Simulation summary

Cs4AgAuBi2 (space group C2/m, monoclinic)
functional: HSE06 hybrid DFT
remark: doubtful: it includes the strain energy of another functional's geometry
formation energy referenced to the Cmcm phases of Cs2AuBi and Cs2AgBi: 1.873 meV atom⁻¹